Simulation summary

Compound & Space group & System & Functional & Remark & Result \\
\hline
10H-zinc(II) sulfide & - & +3% biaxial strain in the (10-10) plane, other dimensions held & DFT-PBE & - & energy relative to the unstrained cell 17.27 meV/atom; mean in-plane stress, positive in tension 4.287 GPa \\
Au2 Ni1 O4 & #88 & +1% biaxial strain in the (001) plane & MACE-MPA-0 (machine-learned potential) & doubtful: it relaxed to a cell whose proportions differ from the given one's by over 8% & energy relative to the unstrained cell 1.967 meV/atom; mean in-plane stress, positive in tension 2.538 GPa \\
Ge1 Se1 Sn2 Te2 & #164 & -1.5% biaxial strain in the (10-10) plane, other dimensions held & DFT-PBE & - & energy relative to the unstrained cell 5.109 meV/atom; mean in-plane stress, positive in tension -1.812 GPa \\
TlInSeTe & Ima2 & +2% biaxial strain in the (010) plane, other dimensions held & PET-OMAD-S (machine-learned potential) & - & energy relative to the unstrained cell 4.620 meV/atom; mean in-plane stress, positive in tension 1.180 GPa \\
Al1 Ga3 P1 Sb3 & #8 & +3.6% shear strain between [100] and [010] & DFT-PBE & - & energy relative to the unstrained cell 2.877 meV/atom; shear stress 0.929 GPa \\
Ag3AuCu2Sn2 & Amm2 & -0.75% biaxial strain in the (001) plane & DFT-PBEsol & doubtful & energy relative to the unstrained cell 0.481 meV/atom \\
Ge2 Si3 & #166 & +3% biaxial strain in the (11-20) plane & DFT-PBE & - & energy relative to the unstrained cell 20.42 meV/atom; mean in-plane stress, positive in tension 4.894 GPa \\
C1 F1 K1 O3 Sr1 & #187 & +3% biaxial strain in the (11-20) plane & PET-MAD-S 1.6 (machine-learned potential) & - & energy relative to the unstrained cell 8.426 meV/atom; mean in-plane stress, positive in tension 2.662 GPa \\
Ga1 In1 O3 & #161 & +1.6% biaxial strain in the (11-20) plane & DFT-PBEsol & - & energy relative to the unstrained cell 4.357 meV/atom; mean in-plane stress, positive in tension 4.125 GPa \\
Cd1 Fe1 Mg6 O8 & #123 & +0.5% biaxial strain in the (001) plane & PET-OMat-S (machine-learned potential) & - & energy relative to the unstrained cell 0.391 meV/atom; mean in-plane stress, positive in tension 1.186 GPa \\
antiperovskite Sr$_3$SnO & #221 & -1% uniaxial strain along [110] & DFT-PBE & - & energy relative to the unstrained cell 0.750 meV/atom; uniaxial stress, positive in tension -0.843 GPa \\
WSSe & P-3m1 & -2.4% biaxial strain in the (0001) plane & GFN1-xTB (tight binding) & - & energy relative to the unstrained cell 14.92 meV/atom; mean in-plane stress, positive in tension -5.780 GPa \\
thortveitite (scandium disilicate) & - & +2% biaxial strain in the (001) plane & PET-OMat-S+D3(BJ) (machine-learned potential) & - & energy relative to the unstrained cell 6.428 meV/atom; mean in-plane stress, positive in tension 4.350 GPa \\
ZrWMo2N4 & P-3m1 & -1.5% biaxial strain in the (11-20) plane, other dimensions held & SevenNet-l3i5 (machine-learned potential) & - & energy relative to the unstrained cell 14.06 meV/atom; mean in-plane stress, positive in tension -13.87 GPa \\
Br1 Ge1 I1 & - & freestanding sheet, +1% biaxial strain in its plane & DFT-PBE & - & energy relative to the unstrained cell 0.979 meV/atom; mean in-plane stress, positive in tension 0.295 N/m \\
Al2 In1 N6 Sc2 Y1 & #5 & +0.8% uniaxial strain along [010] & DFT-PBE & - & energy relative to the unstrained cell 0.594 meV/atom; uniaxial stress, positive in tension 2.388 GPa \\